Simulation summary

slab of Si₀.₅Ge₀.₅(100)-(2×1) with one H at each end of every surface dimer, recoil ejection of H from the surface, PKA: outermost H, H-Ge bonds to the surface: 1, recoil energy 4.046 eV at polar angle 50° from the outward normal, random unblocked azimuth, 1.22 nm² cell, 0 K, single MD trajectory by r2SCAN molecular dynamics → kinetic energy of the H along the normal (at 3.5 fs) 0.69 eV, kinetic energy of the H along the normal (at 10.19 fs) 0.13 eV, kinetic energy of the H along the normal (at 22.13 fs) 0.07 eV, kinetic energy of the H along the normal (at 38.02 fs) 0.04 eV, kinetic energy of the H along the normal (at 56.94 fs) 0.03 eV